r²SCAN gives YAlH6 [No. 166] an electrons per atom (filled shells, Y 4d) of 1.9, a band centre from the valence band top (filled shells, Y 4d) of -2.80 eV, an electrons per atom (filled shells, Al 3p) of 1.8, a band centre from the valence band top (filled shells, Al 3p) of -3.56 eV, an electrons per atom (filled shells, H 1s) of 1.2 and a band centre from the valence band top (filled shells, H 1s) of -2.95 eV.
r²SCAN gives ScMn2Ge2 [No. 139] an electrons per atom (filled shells, Ge 4p) of 3.4 and a band centre from the Fermi level (filled shells, Ge 4p) of -3.51 eV.
r²SCAN gives silver aluminum diselenide [No. 156] an electrons per atom (filled shells, Ag 4d) of 9.9, a band centre from the valence band top (filled shells, Ag 4d) of -3.33 eV, an electrons per atom (filled shells, Al 3p) of 1.7, an electrons per atom (filled shells, Se 4p) of 4.7 and a band centre from the valence band top (filled shells, Se 4p) of -2.74 eV.
r²SCAN gives Ca2Zn4Ga3Sn [No. 115] an electrons per atom (filled shells, Sn 5s) of 1.5, a band centre from the Fermi level (filled shells, Sn 5s) of -7.61 eV, an electrons per atom (filled shells, Sn 5p) of 3.3 and a band centre from the Fermi level (filled shells, Sn 5p) of -3.42 eV.
r²SCAN+rVV10 predicts that K2Pb3Br8 [No. 12] has an electrons per atom (filled shells, K 3p) of 6.0, a band centre from the valence band top (filled shells, K 3p) of -12.23 eV, an electrons per atom (filled shells, Pb 6s) of 2.0, a band centre from the valence band top (filled shells, Pb 6s) of -6.21 eV, an electrons per atom (filled shells, Pb 6p) of 1.4 and an electrons per atom (filled shells, Br 4p) of 5.5.
r²SCAN+rVV10 predicts that SrPdPtBi2 [No. 11] has an electrons per atom (filled shells, Pd 4d) of 9.4, a band centre from the Fermi level (filled shells, Pd 4d) of -3.15 eV, an electrons per atom (filled shells, Pt 5d) of 9.2, a band centre from the Fermi level (filled shells, Pt 5d) of -3.19 eV, an electrons per atom (filled shells, Bi 6s) of 1.8 and a band centre from the Fermi level (filled shells, Bi 6s) of -11.32 eV.
r²SCAN+U+rVV10 gives NaCrGe2Cl8 [No. 2] an electrons per atom (filled shells, Cr 3d) of 4.5, a band centre from the valence band top (filled shells, Cr 3d) of -2.40 eV, an electrons per atom (filled shells, Ge 4s) of 1.9, a band centre from the valence band top (filled shells, Ge 4s) of -5.28 eV, an electrons per atom (filled shells, Ge 4p) of 1.6 and an electrons per atom (filled shells, Cl 3p) of 5.4.
r²SCAN predicts that CdPdRh2O6 [Cmmm] has an electrons per atom (filled shells, Cd 4d) of 9.9, a band centre from the Fermi level (filled shells, Cd 4d) of -7.44 eV, an electrons per atom (filled shells, Pd 4d) of 8.4, a band centre from the Fermi level (filled shells, Pd 4d) of -2.58 eV, an electrons per atom (filled shells, Rh 4d) of 7.0 and a band centre from the Fermi level (filled shells, Rh 4d) of -2.99 eV.
r²SCAN gives Pd8AuIn2 [C2/m] an electrons per atom (filled shells, In 5p) of 1.9 and a band centre from the Fermi level (filled shells, In 5p) of -3.77 eV.
r²SCAN+rVV10 predicts that Sc3AlTe6 [No. 36] has an electrons per atom (filled shells, Sc 3d) of 1.7, a band centre from the valence band top (filled shells, Sc 3d) of -2.10 eV, an electrons per atom (filled shells, Al 3p) of 1.9, an electrons per atom (filled shells, Te 5s) of 1.7, a band centre from the valence band top (filled shells, Te 5s) of -11.00 eV and an electrons per atom (filled shells, Te 5p) of 4.6.
r²SCAN predicts that LiTl(CO3)2 [No. 148] has an electrons per atom (filled shells, Tl 6s) of 0.8, a band centre from the valence band top (filled shells, Tl 6s) of -5.95 eV, an electrons per atom (filled shells, Tl 6p) of 0.8, a band centre from the valence band top (filled shells, Tl 6p) of -4.96 eV, an electrons per atom (filled shells, C 2p) of 1.4 and a band centre from the valence band top (filled shells, C 2p) of -5.98 eV.
r²SCAN+rVV10 predicts that C12H14BrNO2 [P21] has an electrons per atom (filled shells, C 2p) of 2.8, a band centre from the valence band top (filled shells, C 2p) of -5.52 eV, an electrons per atom (filled shells, H 1s) of 0.7, a band centre from the valence band top (filled shells, H 1s) of -6.01 eV, an electrons per atom (filled shells, O 2p) of 4.6 and a band centre from the valence band top (filled shells, O 2p) of -4.77 eV.
r²SCAN+rVV10 predicts that BaGa2Sb2 [No. 166] has an electrons per atom (filled shells, Ba 5p) of 6.0, a band centre from the Fermi level (filled shells, Ba 5p) of -14.45 eV, an electrons per atom (filled shells, Ga 4s) of 1.2, a band centre from the Fermi level (filled shells, Ga 4s) of -7.16 eV, an electrons per atom (filled shells, Ga 4p) of 2.0 and an electrons per atom (filled shells, Sb 5s) of 1.5.
r²SCAN+rVV10 predicts that CsHICl [Pm] has an electrons per atom (filled shells, Cl 3p) of 5.4 and a band centre from the valence band top (filled shells, Cl 3p) of -3.12 eV.
r²SCAN+rVV10 predicts that C32H30N4O4 [No. 2] has an electrons per atom (filled shells, N 2p) of 3.6 and a band centre from the valence band top (filled shells, N 2p) of -3.63 eV.
r²SCAN+U predicts that Ac2MgCrO6 [No. 14] has an electrons per atom (filled shells, O 2p) of 4.9 and a band centre from the valence band top (filled shells, O 2p) of -2.59 eV.